Ce-doped monoclinic ZrO2 (P21/c) with 6.25% of cation sites substituted (fully relaxed, single Zr30Ce2O64 SQS) was studied in LDA, where its mean static permittivity (at fixed strain) equals 20.3, its lowest principal static permittivity (at fixed strain) equals 16.8, its middle principal static permittivity (at fixed strain) equals 21.0 and its highest principal static permittivity (at fixed strain) equals 23.0.

oxygen-doped GaAs (F-43m) with a dopant concentration of 8.1×10²⁰ atoms/cm³ (3.7% of the arsenic replaced) (periodically repeated neutral dopants, lattice constants fixed at the undoped r2SCAN values, no SOC) was studied in HSE06 on r2SCAN geometries (remark: not checked against measurements; its carriers are neither clearly free nor bound; the conduction band edge is ill-defined), where its shift on doping of the lowest level into which the conduction band edge splits equals -1.478 eV, its spectral weight of the lowest level into which the conduction band edge splits equals 28 %, its shift on doping of the second-lowest level into which the conduction band edge splits equals 0.244 eV and its spectral weight of the second-lowest level into which the conduction band edge splits equals 65 %.